Q: What does SG4 give for Rb2K2SrCa3Sb4 (Fmm2) (remark: doubtful: it includes the strain energy of another functional's geometry)?
A: The energy of mixing from RbKCa2Sb2 and RbKSr2Sb2 in the P4mm structure is 3.877 meV/atom.